Calculated properties

Compound & Space group & Case & Theory & Remark & Step interaction parameter A (E_int/L = A/w² for step length L and terrace width w) [meV Å] \\
\hline
Cu (copper) & Fm-3m & step edge parallel to [001] between (110) terraces, single-layer height, without reconstruction & r2SCAN+rVV10 on rescaled PBEsol geometries & not checked against measurements; not resolved from the numerical error & 15 \\